Calculated properties

[r²SCAN+rVV10] single-silanol-terminated (101) surface of α-cristobalite SiO2 with a hydroxyl density of 4.9 nm⁻², etch step (*O)HfF3 + HF(g) → *OH + HfF4(g) (HF breaking the last Hf-O back bond; once the site has reacted with 2 HF; Hf in place of the reacting Si atom; the site also has a dative bond to *OH), 1.63 nm² surface cell (remark: the reference surface relaxed to a lower form): position of the slab's highest filled level prior to reaction, with the vacuum level set to zero = -8.51 eV, lowest unoccupied level of the slab relative to the vacuum level before reaction = -1.92 eV, E_HOMO − E_vac of the slab (after the step, any gaseous product desorbed) = -7.64 eV, E_LUMO of the reacted slab (E_vac = 0, any gas product removed) = -1.32 eV
[r²SCAN+rVV10] (111)-oriented Si surface capped with H atoms, reaction Si3H8(g) + H* → Si2H5* + SiH4(g) (exchange with a surface group; the molecule's Si atom gives one of its own H atoms to the leaving group, and takes the surface's) at a surface Si atom, 1.15 nm² supercell (remark: its k-points omit Γ, so the gap may be too wide): ε_HOMO of the starting slab relative to the vacuum level = -5.00 eV, slab LUMO energy relative to vacuum before the reaction step = -3.74 eV, energy of the slab's highest occupied state with respect to vacuum after reaction and desorption of any gaseous byproduct = -5.00 eV, post-reaction slab LUMO (vs. vacuum, any volatile product removed) = -3.73 eV